According to rev-vdW-DF2, the reaction Co(EtCp)2* + H* → Co(EtCp)* + EtCpH* on Al/Co-terminated CoAl(110) (EtCpH: 1-ethylcyclopentadiene) (remark: DFT didn't follow the whole path) has a Co–C distance in the transition state, breaking bond of 2.04 Å, a C-H bond length in the transition state (forming bond) of 3.17 Å, an abs(ν_imag) at the TS, rigid slab of 42 1/cm, a net Bader charge of the adsorbate at the transition state of -0.98 e and a ZPE correction to Ea,fwd of -0.06 eV.